mBEEF gives IrCuZn₄Si₂ (space group P6̄m2, no. 187) a volume of 14.3 Å³ per atom. r2SCAN meta-GGA gives Y₄Au₃Li (space group P4/mmm, no. 123) ((001) in-plane biaxial strain of -1.2%) a volume of 23.4 Å³ per atom. r2SCAN meta-GGA predicts that YInAl₂N₄ (space group I4̄, no. 82) has a volume of 13.2 Å³ per atom. PET-OMat-S (machine-learned potential) predicts that CuNi₂Sn (space group P4/mmm, no. 123) (remark: doubtful: the cell and its end members may not have kept one structure) has an energy of mixing from Ni3Sn and Cu3Sn in the Pm-3m structure of -14.73 meV/atom. r2SCAN meta-GGA predicts that BaHgSbH (space group P4/nmm, no. 129) has a density of states within about 0.2 eV of the Fermi level of 0.176 states/eV per atom. SOGGA gives TiVC (space group P4/nmm) (on the lattice of TiVN) a density of states within about 0.2 eV of the Fermi level of 0.736 states/eV per atom. DFT-LDA predicts that KN₃ (space group R3̄m, no. 166) has a mean electron mass of 1.05 electron masses. DFT (PBEsol) gives Ni₂AgSn (space group Cmcm, no. 63) a lowest optical phonon at the zone centre (negative if imaginary) of 53.05 cm⁻¹, an electron-phonon coupling constant λ of 0.310 and an electrons' mean free path at 300 K of 8.306 nm.